Simulation summary

vdW-DF3-opt2 predicts that the (110) surface of Ba4Sr3Ca2 (C2/m) (12.5 Å film) (remark: doubtful: it includes the strain energy of another functional's geometry) has a surface energy of 0.4 J/m2.
TM predicts that S-site Te (Te_S) in AsCu2S4Zn (I-42m) (1 in 16) (remark: doubtful: it includes the strain energy of another functional's geometry) has a substitution energy of 0.6 eV.
HSE06 gives a neutral Y-on-Ru antisite (Y_Ru) (site 1 of 2) in O6RuY3 (R-3) (40-atom cell) (remark: doubtful) a theoretical maximum gap around the Fermi energy of 1.459 eV.
r2SCAN+SOC predicts that an Au2CTi2(10-11) slab (R-3m) (10.5 Å film) has a work function of 3.8 eV.